Computed values

1. Ca2Ag (Pnma, #62): PET-OMAD-S (machine-learned potential) formation enthalpy -0.20 eV per atom
2. LaAg (Pnma, #62): DFT-r2SCAN formation enthalpy -0.28 eV per atom
3. HfRuGa (P-62m, #189): AM05 (remark: doubtful: it includes the strain energy of another functional's geometry) formation enthalpy -0.63 eV per atom
4. Bi4S5Se (C2/m): SCAN (remark: doubtful: it includes the strain energy of another functional's geometry) formation enthalpy -0.25 eV per atom
5. SiC (Amm2, #38): MACE-MPA-0 (machine-learned potential) formation enthalpy 0.19 eV per atom [lab value: SiC (β, cubic, F-43m): formation enthalpy = -65 kJ/mol (298 K)]
6. CsInBr3 (R-3): DFT-r2SCAN formation enthalpy -1.54 eV per atom
7. Ca2Pt2In3Sn (Cm, #8): r²SCAN+SOC (remark: doubtful: it includes the strain energy of another functional's geometry) formation enthalpy -0.81 eV per atom
8. Hg3ZnSe4 (I-42m, #121): SCAN+rVV10 formation enthalpy -0.32 eV per atom
9. CuZnAs (P63mc): PET-OMat-S (machine-learned potential) formation enthalpy -0.05 eV per atom
10. IrIBr2 (C2, #5): r²SCAN+rVV10 formation enthalpy -0.57 eV per atom
11. Zr3TiSi4O16 (C2, #5): MACE-MPA-0+D3(BJ) (machine-learned potential) formation enthalpy -3.20 eV per atom
12. HfTi2O (Cmmm, #65): r²SCAN+D3(BJ) formation enthalpy -1.59 eV per atom
13. Eu2Zn3In (Cm, #8): PET-OMat-S (machine-learned potential) formation enthalpy -0.37 eV per atom
14. Zr3AlSe (Cmcm, #63): BLYP (remark: doubtful: it includes the strain energy of another functional's geometry) formation enthalpy -0.62 eV per atom
15. Cu3NiTe3Se (R3m, #160): DFT-PBEsol formation enthalpy -0.05 eV per atom
16. BaMoF6 (R-3m, #166): DFT-r2SCAN formation enthalpy -3.31 eV per atom